GaPt3Mg2 in R-3m, no. 166; r²SCAN; magnitude of the Ga quadrupole coupling constant: 46.1 MHz; highest nuclear quadrupole resonance frequency of gallium: 23.1 MHz
ScZrFeSi2 in C2/m; r²SCAN; magnitude of the Zr quadrupole coupling constant: 10.1 MHz; highest nuclear quadrupole resonance frequency of zirconium: 2.79 MHz; principal component of the electric field gradient at the iron site: 2.83 ×10²¹ V/m²; η of the EFG at Fe: 0.44
ordered PbTe0.5S0.5 in R-3m, no. 166; r2SCAN+rVV10; magnitude of the S quadrupole coupling constant: 3.70 MHz; highest nuclear quadrupole resonance frequency of sulfur: 1.85 MHz
C21H13BF2N2S in P-1, no. 2; r2SCAN+rVV10; magnitude of the S quadrupole coupling constant: 31.4 MHz; highest nuclear quadrupole resonance frequency of sulfur: 18.1 MHz